We ran r²SCAN+U on Rb2CrPu3O12 (C2/m, #12) and found that its net magnetic moment μ is 0.44 μB/atom.

We ran r²SCAN on Y3ZnSn3 (C2/m, #12) and found that its net magnetic moment μ is 0.07 μB/atom.